Simulation summary

r2SCAN run on Bi2SbAs5Te6 in Pm, no. 6 finished: mixing energy relative to Bi3As5Te6 and Sb3As5Te6 in the Pm structure = -2.399 meV per atom